Task: estimate the DD-PBE0 on HSE06 geometries result for a Sc atom occupying an Al lattice site complexed with a Li atom occupying an Al lattice site in w-aluminium nitride (charge 0, spin 1, about Cs symmetry, nucleus: Al with 4 N at 1.87 to 1.89 Å, 1.89 Å from the atom with the most spin, mean of 2 alike) (remark: the isotropic part lacks core polarization).
Answer: isotropic ²⁷Al HFCC -12.9 MHz and ²⁷Al dipolar hyperfine coupling b (A∥ = a_iso + 2b) 0.59 MHz

Q: What does DD-PBE0 on HSE06 geometries give for a Zr atom occupying an Al lattice site complexed with a C atom occupying an Al lattice site in alpha-aluminum(III) oxide (space group R-3c, No. 167) (charge +1, spin 1/2, about C3 symmetry, nucleus: Al with 6 O at 1.82 to 2.14 Å, 3.19 Å from the atom with the most spin, mean of 3 alike) (remark: this charge is never the stable one; the isotropic part lacks core polarization)?
A: The isotropic ²⁷Al HFCC is 10.9 MHz and the ²⁷Al dipolar hyperfine coupling b (A∥ = a_iso + 2b) is 1.32 MHz.

Q: What does r2SCAN on HSE06 geometries give for a Sc atom occupying a Zr lattice site complexed with an Al atom occupying a Zr lattice site in monoclinic zirconium(IV) oxide (charge -1, spin 1/2, about C1 symmetry, nucleus: Al with 6 O at 1.86 to 2.05 Å, part of the defect, 2.05 Å from the atom with the most spin) (remark: this charge is never the stable one; the isotropic part lacks core polarization)?
A: The isotropic ²⁷Al HFCC is -19.1 MHz and the ²⁷Al dipolar hyperfine coupling b (A∥ = a_iso + 2b) is 0.76 MHz.

Task: estimate the DD-PBE0 on HSE06 geometries result for a substitutional B dopant complexed with a substitutional Al dopant in carbon (C) (space group Fd-3m, No. 227) (charge +1, spin 1/2, about Cs symmetry, nucleus: Al with 3 C at 1.80 to 1.84 Å and 1 B at 1.92 Å, part of the defect, 1.84 Å from the atom with the most spin) (remark: probably depends on the cell's size; the isotropic part lacks core polarization).
Answer: isotropic ²⁷Al HFCC -51.0 MHz and ²⁷Al dipolar hyperfine coupling b (A∥ = a_iso + 2b) 17.4 MHz